r2SCAN+rVV10 predicts that PbSnLa2O2 in P4mm, No. 99 has an energy of mixing from LaSnO and LaPbO in the P4/nmm structure of 2.901 meV/atom.